Simulation summary

LiFeAlF6 (space group P42nm) by r2SCAN+U → main component Vzz of the EFG tensor at Li -0.071 ×10²¹ V/m², EFG asymmetry parameter η at the Li site 0.70, Li quadrupolar coupling magnitude 0.069 MHz, highest Li NQR frequency 0.037 MHz, main component Vzz of the EFG tensor at Fe 19.1 ×10²¹ V/m², EFG asymmetry parameter η at the Fe site 0.15
AgPdF6 (space group P-1) by r2SCAN → modulus of rigidity (G) 15.4 GPa, Young modulus 40.4 GPa, Poisson's ratio (μ) 0.31, calculated density 5.13 g/cm3, bulk modulus (K) 34.5 GPa, A^U 2.8
Sn4TeSe3 (space group Pm) by r2SCAN+rVV10 → E_f -0.41 eV atom⁻¹
Sr2PtZrO6 (space group Fm-3m) by r2SCAN + SOC → valence-band spin splitting 0.00 meV, valence-band spin-splitting coefficient α 0.00 eV Å, magnitude of the conduction-band spin splitting 0.00 meV, coefficient α of the linear-in-k spin splitting in the conduction band 0.00 eV Å
NaAgBiBr5 (space group C2/c) by r2SCAN+rVV10 → occupation n_4d per Ag atom 9.9, silver 4d band centre (filled states only, valence band top at zero) -1.88 eV, occupation n_6s per Bi atom 2.0, bismuth 6s band centre (filled states only, valence band top at zero) -9.70 eV, occupation n_6p per Bi atom 2.0, occupation n_4p per Br atom 5.5
TiWCr2 (space group Fm-3m) by r2SCAN → minimum Ti–Cr interatomic distance 2.62 Å, minimum W–Cr interatomic distance 2.62 Å
LuAgTe2 (space group P-3m1) by r2SCAN+rVV10 → electron effective mass 0.51 mₑ
Sc2NiIr (space group Fm-3m) by r2SCAN → occupation n_3d per Sc atom 1.9, occupied Sc 3d band center relative to the Fermi level -2.67 eV, occupation n_3d per Ni atom 8.9, occupied Ni 3d band center relative to the Fermi level -1.93 eV, occupation n_5d per Ir atom 8.1, occupied Ir 5d band center relative to the Fermi level -3.16 eV